Computed values

crystal	symmetry	case	theory	Debye temperature ΘD from the average sound velocity [K]
WPt2Co	Ama2	-	SevenNet-0 (machine-learned potential)	242.4
MgAsP	I2_12_12_1	superlattice with 1/1 periodicity	MACE-MPA-0 (machine-learned potential)	256.7